## amorphous SiO2 surface bearing 4.1 OH groups per nm², reaction O-[C3H9Si]* + Ru(EtCp)2 → O-Ru(EtCp)* + [C3H9Si]EtCp (Ru(EtCp)2 = bis(ethylcyclopentadienyl)ruthenium) at a full inhibitor layer of hexamethyldisilazane (bound by SiMe3(NHSiMe3) + H* → SiC3H9* + SiC3H11N; 2.8 per nm²), less one molecule per cell,, 1.45 nm² periodic slab model
rev-vdW-DF2//r2SCAN+rVV10 results
remark: not checked against measurements; a higher saddle may lie on the way; from a constrained structure, not a true saddle; one patch of a glass that a learned potential made; the slab has a lower form
ETS relative to the separated reactants: 3.14 eV
ΔE‡ (from the adsorbed state): 3.80 eV